DFT results

Calculations on Pt<sub>4</sub>Sr<sub>2</sub>SbAs<sub>2</sub> in I-4m2, no. 119 with RPBE (remark: −0.26 eV on another face) yield an adsorption energy of H by RPBE of -0.05 eV.
Calculations on alpha-Fe (110) (slab: large) with RPBE yield an adsorption energy of H by RPBE of -0.58 eV, an adsorption energy of N by RPBE of -1.01 eV and an adsorption energy of H less that of N by RPBE of 0.43 eV.
Calculations on Ni<sub>12</sub>Ca<sub>2</sub>Si<sub>7</sub> in P-6, no. 174 with RPBE yield an adsorption energy of H by RPBE of -0.38 eV, an adsorption energy of CH3 by RPBE of 0.28 eV and an adsorption energy of H less that of CH3 by RPBE of -0.66 eV.
With RPBE, we obtain for Ti<sub>3</sub>SiC (130) in Cmcm, no. 63 an adsorption energy of H by RPBE of -1.12 eV.
With RPBE, we obtain for AlFe (101) in P4/mmm, no. 123 (slab: large) an adsorption energy of H by RPBE of -0.417 eV.
Calculations on Fe<sub>2</sub>Sr<sub>2</sub>Ge<sub>2</sub>N (001) in C2/m, no. 12 with RPBE yield an adsorption energy of H by RPBE of 0.00 eV.
Calculations on Ga<sub>3</sub>CdSr (112) in I-4m2, no. 119 with RPBE (remark: relaxed again to a volume 9% larger than its try's) yield an adsorption energy of H by RPBE of -0.06 eV.
Calculations on γ-Nb<sub>4</sub>N<sub>3</sub> (100) with RPBE yield an adsorption energy of H by RPBE of -0.47 eV.
With RPBE, we obtain for Hf<sub>2</sub>Se (0001) in P6<sub>3</sub>/mmc, no. 194 an adsorption energy of H by RPBE of -1.00 eV, an adsorption energy of S by RPBE of -2.45 eV and an adsorption energy of H less that of S by RPBE of 1.46 eV.
Calculations on the (001) surface of ThSi2-type YSi2 in I41/amd (slab: large) with RPBE yield an adsorption energy of H by RPBE of -0.18 eV.
With RPBE, we obtain for the (112) surface of BaAuSn3 in I4mm an adsorption energy of H by RPBE of 0.29 eV, an adsorption energy of OH by RPBE of -0.24 eV and an adsorption energy of H less that of OH by RPBE of 0.53 eV.
Calculations on ZnBa<sub>4</sub> (001) in I4/mmm, no. 139 with RPBE yield an adsorption energy of H by RPBE of -0.49 eV.
With RPBE, we obtain for the (112) surface of SrAg2Si2 in I4/mmm an adsorption energy of H by RPBE of -0.31 eV.
With RPBE, we obtain for Y4Ge3 in I-43d (remark: −0.78 eV and −0.92 eV on other faces) an adsorption energy of H by RPBE of -0.52 eV.
With RPBE, we obtain for ordered Hf<sub>0.25</sub>Zr<sub>0.75</sub>C (100) in Pm-3m, no. 221 an adsorption energy of H by RPBE of -0.46 eV, an adsorption energy of OH by RPBE of 0.073 eV and an adsorption energy of H less that of OH by RPBE of -0.54 eV.
With RPBE, we obtain for the (10-10) surface of Pt2Si3 in P63/mmc an adsorption energy of H by RPBE of -0.526 eV, an adsorption energy of CO by RPBE of -0.51 eV and an adsorption energy of H less that of CO by RPBE of -0.02 eV.
Calculations on the (110) surface of Ti3O5 in C2/m with RPBE yield an adsorption energy of H by RPBE of 0.468 eV.
Calculations on Ru<sub>2</sub>AlO<sub>6</sub> (10-10) in P321, no. 150 with RPBE yield an adsorption energy of H by RPBE of -1.18 eV.
Calculations on the (001) surface of Ta4N5 in I4/m with RPBE yield an adsorption energy of H by RPBE of -0.11 eV.
With RPBE, we obtain for Ta2AlC MAX phase in P63/mmc an adsorption energy of H by RPBE of -1.07 eV, an adsorption energy of N by RPBE of -2.18 eV and an adsorption energy of H less that of N by RPBE of 1.118 eV.
Calculations on Ga<sub>2</sub>Ta<sub>3</sub>N (110) in P4<sub>1</sub>32, no. 213 with RPBE yield an adsorption energy of H by RPBE of -1.04 eV, an adsorption energy of OH by RPBE of -1.853 eV and an adsorption energy of H less that of OH by RPBE of 0.81 eV.
With RPBE, we obtain for ZrGe (101) in Pnma, no. 62 (slab: large) an adsorption energy of H by RPBE of -0.816 eV.
Calculations on Al<sub>5</sub>Co<sub>2</sub>Ti<sub>2</sub>Zr<sub>2</sub> (100) in P2/m, no. 10 with RPBE yield an adsorption energy of H by RPBE of -0.65 eV, an adsorption energy of N by RPBE of -1.70 eV and an adsorption energy of H less that of N by RPBE of 1.06 eV.
Calculations on kesterite SnZnCuAgSe<sub>4</sub> (101) with RPBE (remark: relaxed again to a volume 9% larger than its try's) yield an adsorption energy of H by RPBE of 0.52 eV.